With r²SCAN+U, we obtain for Pu2NCl3 in Iba2 an electric field gradient V_zz at N of 1.27 ×10²¹ V/m², an asymmetry parameter of the electric field gradient at N of 0.36, an absolute value of the nuclear quadrupole coupling constant of nitrogen of 0.629 MHz and a highest pure quadrupole resonance frequency of nitrogen of 0.529 MHz.
Calculations on orthorhombic CaYbBr4 in Cmmm, No. 65 with r²SCAN+rVV10 yield an Yb–Br nearest-neighbor distance of 2.87 Å and a Ca–Br nearest-neighbor distance of 2.88 Å.
Calculations on tetragonal BaSr4Cu2N4 in P4/ncc, No. 130 with r²SCAN shifted to the HSE06 gap yield a calculated onset energy in excess of the band gap E_g of 0.12 eV, an energy at which direct absorption first reaches 10 per micrometre of 1.16 eV, a 589 nm absorption coefficient due to k-conserving transitions of 4.6 per μm and a maximum theoretical PV efficiency for a 0.5-micrometer-thick absorber (direct absorption only) of 20.4 %.
Calculations on monoclinic NpO2(SO4) in P2_1/c, No. 14 with r2SCAN yield an effective electron mass at 8° to the a direction of 28 m_0 and a m_e* (8° from c*) of 46 m_0.